monoclinic Mn$_2$Co$_2$PtNi$_3$ (C2/m, monoclinic) was studied in GGA-PBEsol (remark: not the ground state), where its enthalpy of formation equals -0.02 eV/atom.